Calculated properties

reaction Pt(cyclo[CH2CH2CHCHCH2CHCHCH])(CH3)2* → Pt(CH3)2* + cyclo[CH2CH2CHCHCH2CHCHCH]* on Si-terminated PtSi(011) (axes b < a < c) by rev-vdW-DF2 (remark: the saddle is mainly another motion than the bond's breaking) => breaking Pt-C bond distance at the TS 2.24 angstrom, transition-state imaginary-mode wavenumber with immobile slab atoms, sign dropped 27 cm^-1, net Bader charge of the adsorbate at the transition state -0.79 e, ZPE difference between transition state and initial state -0.08 eV